Formula & Space group & System & Theory & Result \\
\hline
MnCoPtNi & Pmmm, orthorhombic & - & PBEsol & cell volume per atom 11.9 A^3/atom \\
La₃Ti₃Al₂C₂ & P4mm, tetragonal & - & PET-OMat-S (machine-learned potential) & formation energy -0.19 eV per atom \\
MgCd2HgTe4 & Amm2 & - & PBE & bulk modulus B 35 GPa \\
zirconium chloronitride & - & 2D slab & r2SCAN & VBM depth below vacuum 6.94 eV \\